MoFe3Ba4O12 (P4/mmm, no. 123) by r²SCAN+U → magnetisation μ_0M 0.18 T
FeNb3Se10 (Pm) by r²SCAN+rVV10 → magnetisation μ_0M 0.092 T, P(E_F) 40 %